First-principles data

β-Si$_{3}$N$_{4}$(0001) with 6.0 NH$_{2}$/nm² and 6.0 NH/nm², band of the rock of CH3 bonded to Si (mixed with the bend of NH bonded to two Si; the 3rd highest in wavenumber of 3 such; 2 modes per cell) at the reacting site after the step N-H* + SiMe3Cl → N-SiMe3* + HCl, computational cell 1.5 nm² in area by r2SCAN+rVV10 (remark: the product may have lower forms; less sure, as it couples to atoms that were held) -> contribution of the assigned motion to the band 55 %
gaseous Ru(acac), name: (acetylacetonato)ruthenium by ωB97X-D3(BJ) (remark: a ground state's spin is unsure) -> Hirshfeld charge on Ru 0.27 e, Hirshfeld charge on the acac ligand -0.27 e, Hirshfeld spin on Ru 1.00, Hirshfeld spin population on the acetylacetonato ligand 0.00
amorphous SiO$_{2}$ bearing 4.1 silicon-bound CH$_{3}$ groups per square nanometer, C atom (in CO2; bonded to 2 O, and to C of the surface) of reacted CO2 (turned into C2H3O2 (with CH3 from the slab, on Si)), at a coverage of 0.69/nm² by r2SCAN on r2SCAN+rVV10 geometries (remark: one small patch, and a learned potential made the glass; other products may be lower) -> C Bader charge (ground state) 1.57 e, QTAIM charge of C in the presence of the core hole, including the hole's charge 0.44 e, gain in QTAIM electron population of the adsorbate due to the core hole (exaggerates the charge transfer) 0.67
cleavage of the InH$_{2}$(CO)–H bond in gas-phase InH$_{3}$(CO) by PBE0-D3(BJ)//ωB97X-D3(BJ) (remark: not checked against measurements) -> bond dissociation energy (BDE) at 0 K 2.93 eV
the reaction MoHCp(CO)3(g) + 5 H2O2(g) → Mo(s) + 5 CO2(g) + 3 CO(g) + 8 H2(g) by r2SCAN+rVV10//rev-vdW-DF2 (remark: this method missed its lab check, putting depositions too far uphill) -> reaction energy from total electronic energies -10.22 eV, free energy change of the reaction at 200 °C, 1 bar of each gas -17.66 eV, free energy change of the reaction at 300 °C, 1 bar of each gas -18.89 eV, free energy change of the reaction at 400 °C, 1 bar of each gas -20.12 eV
SiHF$_{3}$/NiSi$_{2}$(111) (Si-terminated) by detailed balance with unit sticking on r2SCAN+rVV10//rev-vdW-DF2 (remark: the same calculation in rev-vdW-DF2 missed its lab check on binding energies) -> log10 k$_{des}$(200 °C) in s⁻¹ 13.2, log10 k$_{des}$(300 °C) in s⁻¹ 13.4, log10 k$_{des}$(400 °C) in s⁻¹ 13.5
isolated slab with 3 metal-atom layers built from bulk ferroelectric Pca21 ZrO$_{2}$ in the (111) orientation, c-axis polarization, 4 H$_{2}$O added to each side of the slab, in-plane cell area 46 Å² by r2SCAN+rVV10 (remark: not checked against measurements; includes the effect of the field from its faces' net charge) -> slab energy in excess of the bulk crystal and free H$_{2}$O at 0 K, divided by the total area of both surfaces -0.252 J/m², energy with respect to the bulk monoclinic (P21/c) phase and isolated H$_{2}$O at 0 K -85.0 meV per cation
InGaZnO$_{4}$ (amorphous, quench rate = 270 K/ps), Ga atom (neighbours O at 1.83, 1.83 and 1.88 Å; nearest metal Zn at 2.83 Å; 1.61 Å from the defect) with the most spin in its sphere at an O vacancy (charge +1; the missing O was bonded to 1 In, 1 Ga and 2 Zn; nearest metals Ga at 1.6 Å, Zn at 2.1 Å, In at 2.3 Å, Zn at 2.7 Å and Ga at 3.4 Å) by HSE06 on r2SCAN geometries (remark: not checked against measurements; a learned potential made the glass; the structure isn't a minimum in HSE06; this method's Ga and In couplings were 30 to 70% too small in two measured radicals; the isotropic part lacks core polarization; this form is never the stable one in HSE06) -> ⁶⁹Ga isotropic HFC constant 1739 MHz, gallium-69 principal hyperfine value of least magnitude 1668 MHz, gallium-69 principal hyperfine parameter A of intermediate magnitude 1670 MHz, ⁶⁹Ga hyperfine principal value (largest in magnitude) 1879 MHz
vapor-phase NH$_{3}$ addition to MoO$_{2}$I$_{2}$ producing MoO(NH$_{2}$)(OH)I$_{2}$ by transition-state theory with Eckart tunneling on PBE0-D3(BJ)//ωB97X-D3(BJ) (remark: not checked against measurements; may be far slower at low pressure) -> log₁₀ of the rate coefficient in cm³ molecule⁻¹ s⁻¹ at 100 °C in the high-pressure limit -25.8, log₁₀ of the rate coefficient in cm³ molecule⁻¹ s⁻¹ at 200 °C in the high-pressure limit -23.3, log₁₀ of the rate coefficient in cm³ molecule⁻¹ s⁻¹ at 300 °C in the high-pressure limit -21.6, log₁₀ of the rate coefficient in cm³ molecule⁻¹ s⁻¹ at 400 °C in the high-pressure limit -20.3
adsorbed CHC on the (211) surface of rhodium, slab area 1.07 × 10⁻¹⁴ cm² per cell by r2SCAN+rVV10//rev-vdW-DF2 (remark: the slab's lower magnetic state isn't used) -> mean formation energy per adsorbate at 7.5 per nm², against CH$_{4}$(g) and H$_{2}$(g) 2.52 eV
aqueous cleavage of the Si-H bond of Si(SiH3)(CH3)(OH)-H (a cluster model of silicon with carbon) by water, 3 additional explicit water molecules, pure water, associative mechanism by ωB97M-V/SMD//B3LYP-D4 (remark: this method missed its lab check; in ωB97M-V/SMD it lies below a neighboring minimum, so is no barrier from that side) -> ΔG at 25 °C from the separated reactants to the first transition state (Si–O bond formation with hydrogen transfer) 106.2 kJ/mol
wurtzite GaN with Gd on 33.3% of the cation sites, (0001) film at +1% biaxial strain, one quasi-random Ga32Gd16N48 cell, single domain by LDA (remark: the same calculation in r2SCAN+rVV10 missed its lab check) -> effective piezoelectric coefficient d$_{33}$,f of a clamped film along the film normal 8.85 pm/V